compound & symmetry & functional & states at the Fermi level [per eV per atom] \\
\hline
tetragonal Pr₅Si₃ & I4/mcm & DFT (r2SCAN) & 0.61 \\
BaPt2In & R-3m & DFT (r2SCAN) & 0.37 \\
orthorhombic Ga₄IrSr & Cmcm & DFT (r2SCAN) & 0.38 \\
tetragonal AgCo₂Hf₂ & P4/mbm & DFT (r2SCAN) & 0.67 \\
rhombohedral ZnNi₂Sr & R3m & DFT (r2SCAN) & 0.74 \\
orthorhombic GaIrMg₃ & Pmmn & DFT (r2SCAN) & 0.45 \\
hexagonal CuHf₆Te₂ & P6̄2m & DFT (r2SCAN) & 0.38 \\
tetragonal Ag₅MgCa₂ & I4/mmm & DFT (r2SCAN) & 0.34 \\
orthorhombic Ir₃Gd₂Ge₅ & Ibam & DFT (r2SCAN) & 0.34 \\
orthorhombic InZnIr & Pmmm & DFT (r2SCAN) & 0.27 \\
tetragonal BiGaPd₅ & P4/mmm & DFT (r2SCAN) & 0.19 \\
tetragonal Pt₄NbMg₃ & P4/mmm & DFT (r2SCAN) & 0.36 \\
monoclinic RhRuLa₄ & C2/c & DFT (r2SCAN) & 0.85 \\
orthorhombic Co₄Ti₃Ge₄ & Immm & DFT (r2SCAN) & 0.43 \\
orthorhombic Co₂V₄Si₅ & Ibam & DFT (r2SCAN) & 0.44 \\
MoNiAs & Pnma & DFT (r2SCAN) & 0.50 \\
MgHf3Zr2N6 & C2/m & DFT (r2SCAN) & 0.18 \\
orthorhombic Co₂MgLa₂ & Immm & DFT (r2SCAN) & 0.48 \\
orthorhombic YSrSi₂ & Amm2 & DFT (r2SCAN) & 0.43 \\
orthorhombic Cr₄Sc₂Si₅ & Ibam & DFT (r2SCAN) & 0.51 \\
tetragonal ScBaGe & P4/nmm & r²SCAN+rVV10 & 0.40 \\
tetragonal Cu₂La₂Sr & P4/mbm & DFT (r2SCAN) & 0.98 \\
cubic BiRhMg & F4̄3m & DFT (r2SCAN) & 0.59 \\